{"formula": "amorphous In-Ga-Zn oxide (In:Ga:Zn = 3:2:1)", "case": "O atom (bonded to 2 In and 1 Zn at 1.88 to 2.06 Å), defect-free, quenched sample 7", "xc": "LAK on r2SCAN geometries", "remark": "such values missed their lab check; a learned potential made the glass", "quadrupole coupling C_Q of ¹⁷O [MHz]": 4.03}
{"formula": "clean Si(001)-2x1", "case": "neutral S atom on Si's site, lateral cell area of 2.36 nm²", "xc": "HSE06-D3(BJ)//r2SCAN+rVV10", "remark": "r2SCAN+rVV10 missed its lab check; its electronic state is in doubt; the reference's carrier lies at the surface, so it depends on that one's depth", "segregation energy from the ninth atomic layer to the top atomic layer (negative if favourable) [eV]": -3.28, "segregation energy from the ninth atomic layer to the second atomic layer (negative if favourable) [eV]": -1.37, "segregation energy from the ninth atomic layer to the third atomic layer (under a dimer row) (negative if favourable) [eV]": -1.30, "segregation energy from the ninth atomic layer to the fourth atomic layer (between the dimer rows) (negative if favourable) [eV]": -0.21}
{"formula": "saddle point for the gas-phase IrH(PF3)4 + Cl → Ir(PF3)4 + HCl abstraction reaction", "case": "on the S = 1/2 spin surface", "xc": "ωB97X-D3(BJ)", "Ir-H distance (breaking bond) [Å]": 1.71, "Ir-H Mayer bond order (breaking bond)": 0.47, "Cl-H distance (forming bond) [Å]": 1.74, "Cl-H Mayer bond order (forming bond)": 0.32}
{"formula": "short-circuited MIM structure (insulator: wurtzite ZnO(0001), electrodes: NiAl(110))", "case": "8-cation-layer film, NiAl electrodes (CsCl structure) strained to the film's lattice, monodomain, sharp interfaces", "xc": "LDA on r2SCAN+rVV10 geometries", "remark": "not checked against measurements; carriers spilled into the film in r2SCAN+rVV10, so barriers and fields reflect a pinned band edge, not the interface", "out-of-plane electric field in the film (negative if it opposes the polarization) [MV/cm]": 4.8}
{"formula": "OH on the AlN(10-10) surface, terminated by F on the outermost Al and H on the outermost N, one per atom", "case": "1.08 intact molecules per nm²", "xc": "RPBE-D3//r2SCAN+rVV10", "remark": "not checked against measurements; a bond of the surface opens", "adsorption energy (negative if bound) [eV]": -0.46}
{"formula": "germanium-I", "case": "F at an interstitial site complexed with a Ge vacancy (F_i–v_Ge), ground-state configuration in each charge state", "xc": "DFT (r2SCAN)", "lowest principal value of the elastic dipole (positive if it expands the crystal) (charge 0) [eV]": -11.2, "middle principal value of the elastic dipole (positive if it expands the crystal) (charge 0) [eV]": -0.2, "highest principal value of the elastic dipole (positive if it expands the crystal) (charge 0) [eV]": 7.3}
{"formula": "clean (111) surface of silver", "case": "Mo atom (in ClMoO2; bonded to 2 O and Cl, and to Ag of the surface) of the adsorbed product of the step MoO2Cl2 → MoO2Cl* + Cl*, adsorbed at an areal density of 0.87/nm²", "xc": "r2SCAN+rVV10", "remark": "the product may have lower forms", "bond length Mo-O [Å]": 1.71, "bond length Mo-Cl [Å]": 2.25, "bond length Mo-Ag (to the surface) [Å]": 2.74, "height above the adsorbate-free surface's top heavy atom [Å]": 2.4}
{"formula": "the aqueous cleavage of the Si-O bond of SiF3-OSn(OH)3 (a cluster model of a silicate of Sn) by HF with H3O⁺", "case": "3 further explicit waters, etchant at 1 mol/L, its parts already together, associative path", "xc": "r2SCAN-D4/SMD//B3LYP-D4", "remark": "this method missed its lab check; the metal has fewer neighbors than in many solids, so may react far more easily than its film; the metal may hold too few waters; forms with a further bridge, which can be much lower, were left out", "Gibbs energy barrier at 25 °C (largest rise from the reactants or any minimum reached first) [kJ/mol]": 30.6, "log10 of the Eyring rate per bond in s⁻¹ (25 °C, 1 mol/L of preassociated etchant)": 7.4}
{"formula": "the reactant complex of the gas-phase oxidative addition Ni(CO)3 + N2H4 → Ni(NH2)2(CO)3", "case": "singlet", "xc": "PBE0-D3(BJ)//ωB97X-D3(BJ)", "remark": "not checked against measurements", "enthalpy at 298 K relative to the separated reactants [kJ/mol]": -62.8}
{"formula": "gas-phase reaction CoCp(CO)2 + SiH(OSiH3)3 → CoH(CO)2 + Si(OSiH3)3(cyclo[CHCHCHCHCH])", "case": "second reactant: a molecular model of a hydride; surface modeled: silica", "xc": "PBE0-D3(BJ)//ωB97X-D3(BJ)", "remark": "not checked against measurements; spin-contaminated", "activation enthalpy at 298 K (from separated reactants, singlet path) [kJ/mol]": 187.0}
{"formula": "clean (111) surface of iridium", "case": "band of the scissor of CH2 bonded to C and Ir (2 modes per cell) at the reacting site after the step ZnEt* → Zn* + Et* (earlier: ZnEt2 dissociates at its bond to Et), A_cell = 1.0 nm²", "xc": "r2SCAN+rVV10", "remark": "not checked against measurements; noisy force constants; the product may have lower forms", "infrared intensity (per cell, field normal to the surface) [km/mol]": 2.1}
{"formula": "rutile titania", "sg": "P42/mnm", "case": "missing O atom complexed with a Ga-on-Ti substitution (v_O–Ga_Ti), charge 0, spin 1/2, about C1 symmetry, nucleus: Ti with 6 O at 1.86 to 2.03 Å, 2.83 Å from the atom with the most spin", "xc": "hybrid DFT (HSE06)", "remark": "not checked against measurements; the defect's images may have set the spin's place", "quadrupole coupling eQVzz/h of ⁴⁷Ti [MHz]": 21.7, "field-gradient asymmetry η": 0.13}
{"formula": "amorphous InGaZnO4 of low density (4.75 g/cm³)", "case": "O atom (neighbours Zn at 1.89 Å (which has 3 O), Zn at 1.89 Å (4 O), In at 2.11 Å (4 O); 4.36 Å from the defect) at an O vacancy holding one H (charge 0; as H on metal; the missing O was bonded to 3 In; nearest metals In at 2.2 Å, In at 2.3 Å, In at 2.4 Å, Zn at 3.2 Å and In at 3.7 Å)", "xc": "LAK on r2SCAN geometries", "remark": "a learned potential made the glass; it may ionize in a larger cell; this form is never the stable one in HSE06", "net s spin on the atom (in its PAW sphere) [electrons]": 0.004, "net p spin on the atom (in its PAW sphere) [electrons]": 0.036}
{"formula": "o-hafnium dioxide", "sg": "Pca21", "case": "Zr-on-Hf substitution complexed with an Y-on-Hf substitution (Zr_Hf–Y_Hf), charge 0, spin 1/2, about C1 symmetry, nucleus: Zr with 7 O at 2.04 to 2.25 Å, part of the defect, 4.38 Å from the atom with the most spin", "xc": "hybrid DFT (HSE06)", "remark": "the isotropic part is numerically unsure by about 3 MHz; the electron may be partly the host's own; the isotropic part lacks core polarization", "principal ⁹¹Zr hyperfine value (smallest in size) [MHz]": -0.03, "principal ⁹¹Zr hyperfine value (middle in size) [MHz]": -0.13, "principal ⁹¹Zr hyperfine value (largest in size) [MHz]": -0.49}
{"formula": "amorphous In-Ga-Zn-O (In:Ga:Zn = 2:3:1)", "case": "O atom (neighbours Ga at 1.82 Å (which has 4 O), Ga at 1.86 Å (4 O), In at 2.19 Å (5 O); 3.24 Å from the defect) at an O vacancy holding one H (charge -1; as H on metal; the missing O was bonded to 1 In, 1 Ga and 2 Zn; nearest metals Zn at 1.8 Å, Zn at 1.9 Å, Ga at 2.1 Å, In at 2.4 Å and In at 3.4 Å)", "xc": "DFT (r2SCAN)", "remark": "not checked against measurements; a learned potential made the glass; metals trap two of the electrons, and in HSE06 such forms are almost never as stable as charge +1; without the cell's charged background, about 0.2 eV higher per unit of positive charge; with the core hole its sign may differ", "initial-state O 1s binding-energy shift (relative to its element's mean in the defect-free film) [eV]": 0.08, "initial-state O 1s binding-energy shift (relative to the same atom without the defect) [eV]": -0.69}
{"formula": "the reaction MoO2F2* + Zn* → MoO2F* + ZnF* on Mo(110) precovered with 14.3 Zn per nm²", "case": "1.12 nm² cell", "xc": "r2SCAN+rVV10//rev-vdW-DF2", "remark": "the same calculation in rev-vdW-DF2 missed its lab check on clean surfaces' barriers; the barrier may be too low, as DFT didn't follow the whole path; only an estimate, as no saddle converged", "activation barrier from the separately adsorbed reactants [eV]": 0.16}
{"formula": "the reaction Si3H8* → SiH3SiH2SiH2* + H* on Si-terminated Mo3Si(110) precovered with 8.9 Cl per nm²", "case": "1.35 nm² cell", "xc": "rev-vdW-DF2", "remark": "this method missed its lab check on clean surfaces' barriers; the barrier may be too high, as the path starts above the reactants' lowest state; the saddle has no imaginary mode on a rigid slab; the layer rearranges into a higher form than its reference, and a lower one may exist; the barrier may be too low, as DFT didn't follow the whole path", "activation barrier from the adsorbed reactant [eV]": 1.54, "energy of the transition state relative to the gas-phase reactant [eV]": 1.16}
{"formula": "zinc-blende gallium(III) antimonide", "sg": "F-43m", "case": "missing Sb atom complexed with a Si-on-Sb substitution (v_Sb–Si_Sb), charge 0, atom: Ga with 1 Si at 2.39 Å and 2 Sb at 2.64 Å, 2.4 Å from the defect", "xc": "DFT (r2SCAN)", "Bader charge of Ga (ground state) [e]": 0.24, "change in the Bader charge of Ga (from the perfect crystal) [e]": -0.07}
{"formula": "gaseous CuCl(NH2)", "case": "name: amidochlorocopper", "xc": "G0W0@ωB97X-D3(BJ)//ωB97X-D3(BJ)", "remark": "not checked against measurements", "binding energy of occupied level 7 (counted from the highest, with levels of like energy grouped) [eV]": 11.7, "binding energy of occupied level 8 (counted from the highest, with levels of like energy grouped) [eV]": 11.9, "binding energy of occupied level 9 (counted from the highest, with levels of like energy grouped) [eV]": 11.9, "binding energy of occupied level 10 (counted from the highest, with levels of like energy grouped) [eV]": 12.1, "binding energy of occupied level 11 (counted from the highest, with levels of like energy grouped) [eV]": 12.2, "binding energy of occupied level 12 (counted from the highest, with levels of like energy grouped) [eV]": 12.3}
{"formula": "elemental silicon-I", "case": "Fe at an interstitial site complexed with Au on a lattice site (Fe_i–Au_Si), charge 0, spin 3/2, about Cs symmetry, nucleus: Si with 4 Si at 2.35 to 2.41 Å and 1 Fe at 2.64 Å, 2.64 Å from the atom with the most spin", "xc": "hybrid DFT (HSE06)", "remark": "the isotropic part lacks core polarization", "isotropic ²⁹Si hyperfine coupling a [MHz]": -4.92, "axial ²⁹Si hyperfine coupling b (A∥ = a + 2b) [MHz]": -1.22}
{"formula": "clean InP(110)", "case": "surface P atom (bonded to In, and to F and Cl of the adsorbate; 1.8 Å above the adsorbate-free surface's top heavy atom) beside reacted ClF3 (split into Cl (on In and P), 2 × F (on In) and F (on P)), adsorbed at an areal density of 0.68/nm²", "xc": "r2SCAN ΔSCF on r2SCAN+rVV10 geometries", "remark": "its lab check passed, but had no case like this; other products may be lower", "initial-state part of the P 2p3/2 shift (relative to the substrate's own line) [eV]": 2.28}
{"formula": "amorphous In-Ga oxide (In:Ga = 1:1)", "case": "O vacancy holding one H (charge 0; with one electron trapped on metals)", "xc": "LAK on r2SCAN geometries", "remark": "not checked against measurements; a learned potential made the glass; such forms are almost never the stable ones; some sites may ionize in a larger cell; some sites have a separate and much higher structure than the next lower charge's", "standard deviation of the whole ESR pattern from In, Ga and H hyperfine splittings (mean over 12 sites) [mT]": 394.8, "standard deviation of the whole ESR pattern from In, Ga and H hyperfine splittings (lowest of 12 sites) [mT]": 92.5, "standard deviation of the whole ESR pattern from In, Ga and H hyperfine splittings (highest of 12 sites) [mT]": 824.3, "scatter (1σ) of the standard deviation of the whole ESR pattern from In, Ga and H hyperfine splittings (over 12 sites) [mT]": 293.7}
{"formula": "zircon-type ZrSiO4", "case": "missing O atom complexed with a N-on-O substitution (v_O–N_O), charge 0, spin 1/2, about Cs symmetry, nucleus: Si with 4 O at 1.63 to 1.65 Å, 5.54 Å from the atom with the most spin", "xc": "hybrid DFT (HSE06)", "remark": "this charge is never the stable one; the isotropic part lacks core polarization", "isotropic ²⁹Si hyperfine coupling a [MHz]": -11.2, "axial ²⁹Si hyperfine coupling b (A∥ = a + 2b) [MHz]": -0.47}
{"formula": "Ge/Ti co-substituted Pca2₁ ZrO2 (Ge on 6.25% of cation sites, Ti on 6.25% of cation sites)", "case": "cell and ions relaxed to zero stress, single Zr28Ge2Ti2O64 SQS cell", "xc": "DFT (r2SCAN)", "remark": "the polar phase is strongly distorted; linear only in small fields", "mean static permittivity (at fixed strain)": 33.3, "static permittivity along the long axis a (at fixed strain)": 20.8, "static permittivity along b (at fixed strain)": 35.4, "static permittivity along the polar axis c (at fixed strain)": 43.7}
{"formula": "first transition state in the aqueous oxidation of the Si-H bond of SiH2(OH)-H by H2O2", "case": "3 further explicit waters, etchant at 1 mol/L, multistep oxidation; at this point: Si-O forms and 2 H transfers", "xc": "ωB97M-V/SMD//B3LYP-D4", "Si-H Wiberg bond order (bond to the leaving group)": 0.88, "intrinsic atomic orbital charge on the central Si [e]": 1.01, "intrinsic atomic orbital charge on the leaving H [e]": -0.23, "Si-O Wiberg bond order (forming bond)": 0.42}
{"formula": "an intermediate of the gas-phase ligand exchange Co(Me-amd)2 + AlCl3 → Co(Me-amd)Cl + Al(Me-amd)Cl2", "case": "quartet, with both the old and the new bonds; Me-amd: N,N'-dimethylacetamidinate", "xc": "ωB97X-D3(BJ)", "Al-N distance (bond that the reaction forms) [Å]": 1.86, "Al-N Mayer bond order (bond that the reaction forms)": 0.86}
{"formula": "homogeneous gas-phase protolytic reaction between Ta(CH3)2(NH2)Cl2 and NH3 producing Ta(CH3)(NH2)2Cl2 and CH4", "xc": "CCSD(T)//ωB97X-D3(BJ)", "remark": "the same calculation in ωB97M-V missed its lab check on activation energies; its basis overbinds saddles with such heavy atoms, so the barrier is probably too low", "activation enthalpy at 298 K (from separated reactants, singlet path) [kJ/mol]": 49.3}
{"formula": "3C-carborundum", "case": "Cl-on-C substitution (Cl_C), charge state +2, 1 unpaired electron, free-carrier scattering neglected, defect concentration 1 × 10²⁰ cm⁻³", "xc": "HSE06 (partly with r2SCAN force constants) + T-matrix and Boltzmann transport", "remark": "the same calculation in r2SCAN missed its lab check on dopants that give free carriers; the defect's scattering is probably a little low; leaves out scattering by the defect's spin or reorientation; from a small supercell, whose images affect the defect strongly", "mean phonon-defect scattering rate from the force-constant change alone (2 THz) [ns⁻¹]": 0.15, "mean phonon-defect scattering rate from the force-constant change alone (3 THz) [ns⁻¹]": 0.95, "mean phonon-defect scattering rate from the force-constant change alone (4 THz) [ns⁻¹]": 4.4, "mean phonon-defect scattering rate from the force-constant change alone (6 THz) [ns⁻¹]": 110, "mean phonon-defect scattering rate from the force-constant change alone (8 THz) [ns⁻¹]": 140, "mean phonon-defect scattering rate from the force-constant change alone (12 THz) [ns⁻¹]": 99}
{"formula": "gas-phase dissociative ionization e⁻ + Mo(NtBu)(NH2) → Mo(NH2) + NtBu⁺ (rearranged) + 2 e⁻", "xc": "CCSD(T)//ωB97X-D3(BJ)", "remark": "not checked against measurements; a structure keeps a stray imaginary mode", "thermochemical threshold energy at 0 K [eV]": 11.14}
{"formula": "amorphous SiO2 bearing F, in a rearranged configuration", "case": "one impact of a neutral 35 eV Ar atom, incident along the normal, aimed at a point 0.1 Å from the highest atom, which is F, on a line that passes 0.10 Å from F 0.8 Å above the top and 1.02 Å from Si 0.4 Å below the top, slab at 0 K, depths below the host's highest atom, negative above it", "xc": "r2SCAN molecular dynamics", "remark": "the slab is thin for this impact; one trajectory, not a mean; a learned potential made the glass", "depth of the projectile (at 55.7 fs) [Å]": -0.90, "depth of the projectile (at 81.7 fs) [Å]": -0.31, "depth of the projectile (at 230.4 fs) [Å]": 2.65, "depth of the projectile (at 402.4 fs) [Å]": 3.44, "depth of the projectile (at 588.4 fs) [Å]": 1.38, "depth of the projectile (at 831.4 fs) [Å]": -1.55}
{"formula": "Zn4SeS3", "sg": "P-43m", "case": "Ta on Zn's site, an ordered alloy", "xc": "DD-RSH-CAM", "remark": "spin-orbit coupling matters here, and is left out; less sure for a partly filled d or f shell", "transition level above valence band (0/-1) [eV]": 3.45, "transition level below conduction band (0/-1) [eV]": 0.26}
{"formula": "H at the Σ27 (115)[1-10] symmetric tilt grain boundary of fcc Cu", "case": "interstitially segregated, 3.01 solute atoms per square nanometre", "xc": "DFT (r2SCAN)", "remark": "may depend on the cell's size", "shortest H-Cu distance [Å]": 1.84, "Bader charge of the H solute [e]": -0.30, "expansion normal to the boundary, relative to the clean one [Å]": 0.07}